Computed values

Calculations on the (11-20) surface of ScAuSi in P-6m2 (4.2 Å film) with r2SCAN yield a mean distance to the nearest neighbour of 2.611 Å, a distance between the film's outermost nuclei of 2.227 Å and a shortest distance between two atoms of 2.536 Å.